B2GP-PLYP-D3(BJ)//ωB97X-D3(BJ) predicts that the gas-phase DI process e⁻ + GaCl₂(PH₃) → 2e⁻ + GaCl₂⁺ + PH₃ (remark: not checked against measurements) has a thermochemical threshold energy at 0 K of 8.61 eV. HSE06 on r²SCAN geometries predicts that an O atom (bonded to 2 In and 1 Ga; 3.47 Å from the defect) at interstitial H (charge -1; as H on metal; nearest metals In at 1.8 Å, In at 2.0 Å, Ga at 2.8 Å, In at 3.0 Å and Ga at 3.7 Å) in a-In-Ga-O (cation ratio In:Ga = 3:1) (remark: such values missed their lab check; a learned potential made the glass; usually not the lowest form at this charge) has a quadrupole coupling C_Q of ¹⁷O of 5.88 MHz. transition-state theory with Eckart tunneling on ωB97M-V//ωB97X-D3(BJ) predicts that the bimolecular oxidative-addition reaction between RuCl₄(g) and H₂(g) producing RuH₂Cl₄(g) (remark: this method missed its lab check on rates; a ground state's spin is unsure; spin-contaminated; part of the path wasn't followed, so the barrier may be higher; a far lower saddle may exist; may be far slower at low pressure) has a log10 of the rate constant in cm³ molecule⁻¹ s⁻¹ (100 °C, high-pressure limit) of -28.3, a log10 of the rate constant in cm³ molecule⁻¹ s⁻¹ (200 °C, high-pressure limit) of -24.7, a log10 of the rate constant in cm³ molecule⁻¹ s⁻¹ (300 °C, high-pressure limit) of -22.3 and a log10 of the rate constant in cm³ molecule⁻¹ s⁻¹ (400 °C, high-pressure limit) of -20.6. PBE0-D3(BJ)//ωB97X-D3(BJ) predicts that gaseous MoCp(NH2)2 (name: diamido(cyclopentadienyl)molybdenum) (remark: not checked against measurements; a ground state's spin is unsure) has a vertical ionization energy of 6.22 eV, an adiabatic ionization energy of 5.88 eV, a vertical electron affinity of 0.13 eV, an adiabatic electron affinity of 0.31 eV and an anion vertical detachment energy of 0.34 eV. optB88-vdW//rev-vdW-DF2 gives adsorbed CH₃NC(CH₃)NCH₂ on Al/Sc-terminated Al₃Sc(111) (remark: the same calculation in rev-vdW-DF2 missed its lab check) an adsorption energy (negative if bound) of -3.13 eV and a formation energy (against CH4(g), NH3(g) and H2(g)) of 2.90 eV. HSE06-D3(BJ)//r²SCAN+rVV10 gives SiH3Cl adsorbed on amorphous Al₂O₃ with 7.2 OH/nm² (1.11 nm² cell) (remark: not checked against measurements; includes a surface proton's move; one patch of a glass that a learned potential made; the slab has a lower form) a molecular adsorption energy (negative if bound) of -1.17 eV. DFT-PBEsol predicts that polar orthorhombic (Pca21) ZrO₂ with Mg on 3.12% of the cation sites and compensating vacancies on 1.56% of the O sites ((001) film at -3% biaxial strain, one quasi-random Zr31MgO63 cell, uniform polarization reversal with the polar and spacer layers swapping roles) (remark: not checked against measurements) has a switching barrier of 48.8 meV per formula unit, an energy of the reversed state relative to the start, with the dopants left in place of 28.3 meV per formula unit and a spontaneous polarization (half the charge switched along c) of 59.1 μC/cm². RPBE//rev-vdW-DF2 gives the reaction MoO2Br* → MoOBr* + O* on Si-terminated hexagonal MoSi2(10-11) (remark: this method puts whole depositions too far uphill) a reaction energy (each species adsorbed separately) of 0.03 eV. PBEsol on rescaled r²SCAN geometries gives a freestanding 0.67-nm-thick (111)-oriented thin film of Ir (space group Fm3̄m) (3 atomic layers, with 7.8 N atoms/nm² adsorbed in an ordered layer on the top face) (remark: this method missed its lab check on elements' work functions) a work function (mean of the top and bottom faces) of 5.90 eV. rev-vdW-DF2//r²SCAN+rVV10 predicts that the reaction [C2H5O]* + MoCl5 → Cl* + [C2H5O]MoCl4 at a full inhibitor layer of ethanol (bound by EtOH → C2H5O* + ½ H2; 5.7 per nm²) on bare Ru(0001) (1.57 nm² cell) (remark: not checked against measurements; the separated products may be too high) has a reaction energy (from the separated reactants to the separated products) of -0.56 eV. ωB97M-V/SMD//B3LYP-D4 gives the aqueous oxidation of the Si-Si bond of Si(OH)3-SiH2BH3⁻ (a cluster model of boron-doped silicon) by peracetic acid (3 further explicit waters, etchant at 1 mol/L, one-step oxidation) (remark: this method missed its lab check) a gas-phase electronic part of the Gibbs energy barrier at 25 °C of -12.1 kJ/mol, a continuum solvation part of the Gibbs energy barrier at 25 °C of 45.0 kJ/mol, a zero-point part of the Gibbs energy barrier at 25 °C of 6.8 kJ/mol, a thermal enthalpy part of the Gibbs energy barrier at 25 °C of -2.3 kJ/mol and an entropic (-TΔS) part of the Gibbs energy barrier at 25 °C of 59.5 kJ/mol. PBE0-D3(BJ)//ωB97X-D3(BJ) gives the gas-phase dissociative ionization e⁻ + SnH3Me → SnH3 + CH3⁺ + 2 e⁻ (remark: not checked against measurements) a thermochemical threshold energy at 0 K of 12.83 eV.